[PBEsol] CoNiSi (F-43m), on the lattice of PtNiSi: mean density of states in a window of roughly ±0.2 eV centred on EF = 1.752 states/eV per atom, Fermi velocity averaged over the Fermi surface = 1.780 10⁵ m/s, DOS spin polarization near EF = -68.86 %, max. atomic spin moment ms = 1.443 Bohr magnetons